Simulation summary

ZrNbAl4 (No. 191) by SCAN (remark: doubtful: the cell and its end members may not have kept one structure) => E_mix (ref. NbAl2 and ZrAl2, both P6/mmm) 39.61 meV per atom